Computed values

sodium magnesium tin telluride Na$_{2}$MgSnTe$_{4}$ (C2) | DD-r2SCANH with spin-orbit coupling | bandgap difference (lowest direct − fundamental, DD-r2SCANH): 0.23 eV